Calculated properties

BEEF-vdW run on beta-MoGe2 (I4/mmm) finished: electronic DOS in a window of about ±0.2 eV centered on the Fermi energy = 0.248 states/eV per atom, average electron speed at the Fermi level = 3.786 10⁵ m/s
DFT-LDA run on ScAlN2 (P4/nmm, tetragonal) finished: formation energy per atom = -1.86 eV atom⁻¹
EAM (force field) run on L12 AgCu3 finished: longitudinal acoustic velocity (polycrystalline average) = 3.827 km s⁻¹, isotropic aggregate V_S = 1.481 km s⁻¹, θ_D from elastic constants = 209.7 K
WC run on L12 TiPt3, at the lattice parameters of HfPt3 finished: electronic DOS in a window of about ±0.2 eV centered on the Fermi energy = 0.456 states/eV per atom, average electron speed at the Fermi level = 2.392 10⁵ m/s
rSCAN run on BaSe2S (P-421m, tetragonal), under uniaxial strain of -2% in the [100] direction finished: mean atomic volume = 27.9 A^3/atom
DFT-LDA run on Co3InAl2 (P4/mmm, tetragonal) finished: electronic DOS in a window of about ±0.2 eV centered on the Fermi energy = 0.476 states/eV per atom
r2SCAN meta-GGA run on CdZnHg2STe3 (Amm2, orthorhombic) finished: d_max from Te to its first coordination shell = 2.851 angstrom
SOGGA run on Ti3Ta2NbMn3Ru3 (Cmm2, orthorhombic) finished: formation energy per atom = -0.46 eV atom⁻¹